DFT results

r²SCAN gives the (230) InMg2PN4 surface (space group #31) (terminated by MgIn (out of Mg4In2P2N4) over N, N, Mg3InP2N4 (out of Mg4In2P2N4) and N) a change in distance of the outermost In atoms from the slab midplane on relaxation of -0.25 Å and a change in distance of the outermost Mg atoms from the slab midplane on relaxation of -0.10 Å.
r²SCAN gives the (100) surface of W (space group Pm-3n) (ending in half a plane of W over 3 W) a change in distance of the outermost W atoms from the slab midplane on relaxation of -0.20 Å.
r²SCAN predicts that the (100) AgTiZr2 surface (space group #123) (terminated by a half-occupied layer of TiAg over 2 Zr) has a change in distance of the outermost Ti atoms from the slab midplane on relaxation of -0.21 Å and a change in distance of the outermost Ag atoms from the slab midplane on relaxation of -0.15 Å.
r²SCAN predicts that the (101) ZnCaSbF surface (space group #129) (terminated by Sb over ZnF) has a change in distance of the outermost Sb atoms from the slab midplane on relaxation of 0.25 Å.